First-principles data

We ran r2SCAN on Pt2TiV5 (space group P-4m2) and found that its mean atoms-in-molecules (AIM) basin volume for Ti is 9.8 Å³, its mean atoms-in-molecules (AIM) basin volume for V is 11.2 Å³ and its mean atoms-in-molecules (AIM) basin volume for Pt is 23.2 Å³.